A B(i) center in 3C-carborundum (N_defect = 1e20 cm^-3, charge state +1, free-carrier scattering omitted) was studied in PBEsol (partly with r²SCAN force constants) + T-matrix and Boltzmann transport (remark: the same calculation in r2SCAN missed its lab check on dopants that give free carriers; the defect's scattering is probably a little low; may not be converged in the phonon mesh; from a small supercell, whose images affect the defect strongly), where its phononic thermal conductivity kph at 200 K equals 476 W/mK, its phononic thermal conductivity kph at 400 K equals 213 W/mK and its phononic thermal conductivity kph at 600 K equals 142 W/mK.